cubic B₃Ba₄N₆Na (space group Im-3m), P substitutional on N, on 1 of 12 sublattice sites; DFT (r2SCAN); energy of substitution: 1.47 eV
monoclinic Hf₃O₈Sn (space group P2), Ta substitutional on Hf (site 1 of 3), on 1 of 6 sublattice sites; AM05; theoretical width of the largest electronic gap close to E_F: 2.997 eV; theoretical gap between the highest occupied and lowest unoccupied levels: 0.000 eV
tetragonal CaCo₄Sn₆ (space group I-42m), (0 0 1)-oriented surface, 9.3 Å thick film; hybrid DFT (HSE06); theoretical energy gap: 0.00 eV
Mg2AgO6I (space group R3), Cd substituting for Ag, 1 in 4; hybrid DFT (HSE06); theoretical gap between the highest occupied and lowest unoccupied levels: 0.000 eV
monoclinic Pt₃SSe₃Te₂ (space group Cm), (0 1 0)-oriented surface, 3.9 Å thick film; DFT (r2SCAN); EA: 4.45 eV
hexagonal Bi₂RuSc₆ (space group P-62m), neutral H at an interstitial site, supercell size: 27 atoms; DFT (r2SCAN); maximum host-atom displacement: 0.328 Å
tetragonal Ba₄S₅Sn (space group I4/m); SCAN (remark: doubtful: it includes the strain energy of another functional's geometry); heat of formation: -2.00 eV per atom
tetragonal PtZn₈ (space group I4/mmm); DFT (LDA); DOS within ~0.4 eV of E_F: 0.261 states/eV per atom